Calculated properties

tetragonal Nd-Mg-Ni compound Nd$_{2}$MgNi$_{2}$ (310) (space group P4/mbm), non-spin-polarized; DFT-r2SCAN; surface energy σ: 1.10 J/m²
orthorhombic La-Ni-Ag compound LaNiAg (150) (space group Cmcm), non-spin-polarized; DFT-r2SCAN; surface energy σ: 0.94 J/m²